Task: estimate the r²SCAN+rVV10 result for the (211) surface of AgIn (Pm-3m).
Answer: surface energy 0.53 J/m²

Q: What does r²SCAN+rVV10 give for Ag3Sc7O12 (P-31m)?
A: The shear modulus is 43 GPa and the Young's modulus is 116 GPa.

Q: What does r2SCAN meta-GGA give for the (201) surface of Co5Ni7 (Cmmm)?
A: The work function is 4.95 eV.

Q: What does r2SCAN meta-GGA give for Nb2Ge (Cmce)?
A: The net moment is 0.00 μB per atom.

Q: What does r²SCAN+rVV10 give for Ta2FeCoSnSb (R3m, No. 160)?
A: The bulk modulus is 189 GPa.

Q: What does r2SCAN meta-GGA give for CaRuO3 (Pnma, No. 62)?
A: The density is 5.54 g/cm³, the energy above competing phases is -30 meV/atom, the cohesive energy is 5.46 eV/atom and the states at Fermi level is 0.37 per eV per atom.

Task: estimate the r2SCAN meta-GGA result for In2NbS2 (P63/mmc, No. 194).
Answer: contrast of the reflectance between polarisations at 633 nm 28 points

Q: What does r²SCAN0, of the electrons alone, at long wavelengths give for K2Ba2TeO6 (C2/c)?
A: The birefringence is 0.061 and the refractive index is 1.741.

Task: estimate the r²SCAN+rVV10 result for InBP2 (I-42d, No. 122).
Answer: energy of formation -0.21 eV per atom

Q: What does r2SCAN meta-GGA give for Y3Zr2In3 (P63/mcm)?
A: The density is 6.21 g/cm³, the energy above competing phases is 45 meV/atom, the cohesive energy is 4.33 eV/atom and the states at Fermi level is 0.80 per eV per atom.

Task: estimate the r2SCAN meta-GGA result for the (105) Mg5ZnSn6Sb12 surface (I-4, No. 82).
Answer: surface energy 0.53 J/m²

Task: estimate the r2SCAN meta-GGA result for the (0001) YZr2B6 surface (P6/mmm, No. 191).
Answer: surface energy 2.88 J/m²

Q: What does r²SCAN+rVV10 give for the (0001) surface of MoTe2 (R-3m)?
A: The surface energy is 0.17 J/m².

Q: What does Meep, on r²SCAN with the gap of HSE06 give for wurtzite-derived Mg2SbN3 (gap: HSE06, wavelength: 193, period: 100, width: 30, height: 150)?
A: The wire-grid extinction ratio at 193 nm is 36.3 dB and the wire-grid transmittance at 193 nm is 20 %.

Task: estimate the HSE06 hybrid DFT result for FeAlO2(OH)2 (Pmn21, No. 31).
Answer: theoretical least direct gap 3.33 eV

Task: estimate the r2SCAN meta-GGA result for LiTi8C7O2 (P-3m1, No. 164).
Answer: net moment 0.00 μB per atom